With RPBE at r2SCAN's lattice, we obtain for Na on Hf's site in monoclinic HfO2 (P21/c) (charge -3, C1 symmetry) an average distance between the defect Na atom and 3 neighboring O atoms of 2.213 Å.